tetragonal PuOF (P4/nmm)
functional: r²SCAN
electron density of states mass: 11 m_e
effective density of conduction states at 300 K: 9.3e+20 per cm³
distance to the next conduction band of its spin: 0.38 eV
hole mass: 10 m_e
hole density of states mass: 20 m_e
effective density of valence states at 300 K: 2.3e+21 per cm³

triclinic Rb3LiTi7O16 (P1)
functional: r²SCAN
electron density of states mass: 9.8 m_e
effective density of conduction states at 300 K: 7.7e+20 per cm³
distance to the next conduction band: 0.03 eV
hole mass: 1.2 m_e
hole density of states mass: 2.6 m_e
effective density of valence states at 300 K: 1e+20 per cm³

Ac(OH)2Cl (P21/m)
functional: r²SCAN
electron density of states mass: 0.40 m_e
effective density of conduction states at 300 K: 6.3e+18 per cm³
distance to the next conduction band: 0.37 eV
hole mass: 1.7 m_e
hole density of states mass: 1.7 m_e
effective density of valence states at 300 K: 5.7e+19 per cm³

rhombohedral Cs4PtP2 (R-3m)
functional: r²SCAN+rVV10
electron density of states mass: 1.7 m_e
effective density of conduction states at 300 K: 5.4e+19 per cm³
distance to the next conduction band of its spin: 0.16 eV
hole mass: 3.9 m_e
hole density of states mass: 4.1 m_e
effective density of valence states at 300 K: 2.1e+20 per cm³